Task: estimate the r²SCAN+rVV10, without spin-orbit coupling, at 300 K result for In2AlN3 in Cmc21.
Answer: density-of-states mass of the electrons 0.16 mₑ and density-of-states mass of the holes 2.42 mₑ

Q: What does r²SCAN+rVV10, without spin-orbit coupling, at 300 K give for InGa2N3 in Cmc21?
A: The density-of-states mass of the electrons is 0.14 mₑ and the density-of-states mass of the holes is 2.30 mₑ.

Q: What does r²SCAN+rVV10, without spin-orbit coupling, at 300 K give for CdBaAsF in P4/nmm?
A: The density-of-states mass of the electrons is 0.37 mₑ and the density-of-states mass of the holes is 2.44 mₑ.